Computed values

MoOCl2 adsorbed on Mo(111) by rev-vdW-DF2 (remark: this method missed its lab check on binding energies) => adsorption Gibbs free energy ΔG_ads(T, p) at T = 200 °C and p = 10 Pa, harmonic approximation -5.07 eV, adsorption Gibbs free energy ΔG_ads(T, p) at T = 300 °C and p = 10 Pa, harmonic approximation -4.77 eV, adsorption Gibbs free energy ΔG_ads(T, p) at T = 400 °C and p = 10 Pa, harmonic approximation -4.47 eV